First-principles data

- CsRb2OCl [I4/mcm]: an optimally tuned hybrid (PBE-based) tuned short-range exact-exchange mixing parameter 22.9 %, spread of the Wannier function used for tuning 1.76 Å²
- zinc sulfate [P-1, no. 2]: an optimally tuned hybrid (PBE-based) tuned short-range exact-exchange mixing parameter 41.6 %, spread of the Wannier function used for tuning 3.19 Å²
- vacancy-ordered double perovskite Rb2PdBr6 [Fm-3m]: an optimally tuned hybrid (PBE-based) tuned short-range exact-exchange mixing parameter 36.6 %, spread of the Wannier function used for tuning 3.25 Å²
- CsAs4O6Cl [P6/mmm]: an optimally tuned hybrid (PBE-based) tuned short-range exact-exchange mixing parameter 40.6 %, spread of the Wannier function used for tuning 1.67 Å²
- KTaO3 [Pm-3m]: an optimally tuned hybrid (PBE-based) tuned short-range exact-exchange mixing parameter 24.2 %, spread of the Wannier function used for tuning 1.22 Å²
- Cd2O4Pt [Pbam, no. 55]: an optimally tuned hybrid (PBE-based) tuned short-range exact-exchange mixing parameter 19.0 %, spread of the Wannier function used for tuning 0.95 Å²
- NaCl-type silver iodide: an optimally tuned hybrid (PBE-based) tuned short-range exact-exchange mixing parameter 33.9 %, spread of the Wannier function used for tuning 2.63 Å²
- Lu2CdTe4 [Fd-3m]: an optimally tuned hybrid (PBE-based) tuned short-range exact-exchange mixing parameter 39.3 %, spread of the Wannier function used for tuning 3.17 Å²
- BaNaSb [P-62m, no. 189]: an optimally tuned hybrid (PBE-based) tuned short-range exact-exchange mixing parameter 28.0 %, spread of the Wannier function used for tuning 4.43 Å²
- cesium lead chloride [P-1, no. 2]: an optimally tuned hybrid (PBE-based) tuned short-range exact-exchange mixing parameter 42.0 %, spread of the Wannier function used for tuning 1.56 Å²
- Cl6Cs2Th [Fm-3m, no. 225]: an optimally tuned hybrid (PBE-based) tuned short-range exact-exchange mixing parameter 46.4 %, spread of the Wannier function used for tuning 1.70 Å²
- S4Sc2Zn thiospinel: an optimally tuned hybrid (PBE-based) tuned short-range exact-exchange mixing parameter 30.7 %, spread of the Wannier function used for tuning 2.19 Å²
- Ba3S5Ti [I4/mcm, no. 140]: an optimally tuned hybrid (PBE-based) tuned short-range exact-exchange mixing parameter 31.3 %, spread of the Wannier function used for tuning 2.76 Å²
- Ca2H7La [P3m1, no. 156]: an optimally tuned hybrid (PBE-based) tuned short-range exact-exchange mixing parameter 42.1 %, spread of the Wannier function used for tuning 1.52 Å²
- α-RbAlF4 [P4/mbm]: an optimally tuned hybrid (PBE-based) tuned short-range exact-exchange mixing parameter 47.4 %, spread of the Wannier function used for tuning 0.57 Å²
- AgCs2S4Ta [C2, no. 5]: an optimally tuned hybrid (PBE-based) tuned short-range exact-exchange mixing parameter 27.5 %, spread of the Wannier function used for tuning 2.50 Å²